Calculated properties

Within r2SCAN, Ar bound to the Ni vacancy in Ni$_2$Al$_3$ in P-3m1, No. 164 (Ar adjacent to 6 Al and 1 Ni, with off-site displacement of host Al) (remark: not checked against measurements) is found to have an interstitial Ar–vacancy binding energy without zero-point correction (positive = attractive) of 1.47 eV and an interstitial Ar–vacancy binding energy including zero-point energy (positive = attractive) of 1.48 eV. Ar bound to the Ir vacancy in IrAl in Pm-3m, No. 221 (8 Al and 6 Ir around the argon atom) was studied in r2SCAN+rVV10 on rescaled r2SCAN geometries (remark: not checked against measurements; the real crystal is probably full of vacancies, unlike this ideal one; the small cell strains the interstitial, raising its energy), where its interstitial Ar–vacancy binding energy without zero-point correction (positive = attractive) equals 7.07 eV and its trapping energy of interstitial argon at the vacancy (positive if trapping is favourable, including r2SCAN zero-point energy) equals 7.09 eV. Ar bound to the Al vacancy in Mo$_3$Al in Pm-3n, No. 223 (argon with 12 Mo in its first coordination shell) was studied in PBEsol on rescaled r2SCAN geometries (remark: not checked against measurements), where its interstitial Ar–vacancy binding energy without zero-point correction (positive = attractive) equals 6.11 eV and its trapping energy of interstitial argon at the vacancy (positive if trapping is favourable, including r2SCAN zero-point energy) equals 6.15 eV. Ar trapped at a vacancy of W in WC in P-6m2 (Ar next to 6 C and 7 W) was studied in r2SCAN+rVV10 on rescaled r2SCAN geometries (remark: not checked against measurements; the small cell strains the interstitial, raising its energy), where its interstitial Ar–vacancy binding energy without zero-point correction (positive = attractive) equals 9.14 eV and its trapping energy of interstitial argon at the vacancy (positive if trapping is favourable, including r2SCAN zero-point energy) equals 9.16 eV.